DFT results

In2GaN3 in P31m, neutral vacancy on the Ga sublattice (VGa), calculated in a cell of 36 atoms / HLE17 (remark: doubtful) / extinction coefficient at 193 nm 1.067